DFT results

alpha-gallium nitride, Mn<sub>Ga</sub>-B<sub>Ga</sub> complex, charge 0, spin 2, about C1 symmetry, nucleus: Ga with 4 N at 1.93 to 1.96 Å, 3.28 Å from the atom with the most spin by DD-PBE0 on HSE06 geometries (remark: the isotropic part lacks core polarization) → isotropic ⁶⁹Ga hyperfine coupling a 14.7 MHz, axial ⁶⁹Ga hyperfine coupling b (A∥ = a + 2b) 1.01 MHz
β-gallium oxide (space group C2/m), H<sub>i</sub>-Ti<sub>Ga</sub> complex, charge +1, spin 1/2, on the Ga site with 6 O at a mean 2.00 Å, about C1 symmetry, nucleus: Ga with 4 O at 1.83 to 1.88 Å, 3.46 Å from the atom with the most spin by hybrid DFT (HSE06) (remark: rough, as it's sensitive to the k-mesh; the isotropic part lacks core polarization) → isotropic ⁶⁹Ga hyperfine coupling a 16.5 MHz, axial ⁶⁹Ga hyperfine coupling b (A∥ = a + 2b) 0.74 MHz
zinc-blende GaAs (space group F-43m), S on As's site next to interstitial H, charge +1, spin 1/2, about C3v symmetry, nucleus: Ga with 4 As at 2.44 to 2.45 Å, 6.78 Å from the atom with the most spin, mean of 3 alike by PBEsol on HSE06 geometries (remark: this charge is never the stable one; the isotropic part lacks core polarization) → isotropic ⁶⁹Ga hyperfine coupling a 46.7 MHz, axial ⁶⁹Ga hyperfine coupling b (A∥ = a + 2b) 3.89 MHz
InGaZnO4 (space group P2/m), Rh on Ga's site, Ga and Zn ordered in rows, charge 0, spin 1, about Cs symmetry, nucleus: Ga with 5 O at 1.90 to 2.08 Å, 3.07 Å from the atom with the most spin by r2SCAN on HSE06 geometries (remark: the isotropic part lacks core polarization; in a test radical the isotropic part was over 25% off the all-electron value) → isotropic ⁶⁹Ga hyperfine coupling a -15.1 MHz, axial ⁶⁹Ga hyperfine coupling b (A∥ = a + 2b) 0.47 MHz
monoclinic ZrO2 (space group P21/c), Ga on Zr's site next to Ta on Zr's site, charge +1, spin 1/2, about C1 symmetry, nucleus: Ga with 6 O at 1.91 to 2.15 Å, part of the defect, 2.15 Å from the atom with the most spin by hybrid DFT (HSE06) (remark: a lower, rearranged state exists; the isotropic part lacks core polarization) → isotropic ⁶⁹Ga hyperfine coupling a -43.2 MHz, axial ⁶⁹Ga hyperfine coupling b (A∥ = a + 2b) -0.73 MHz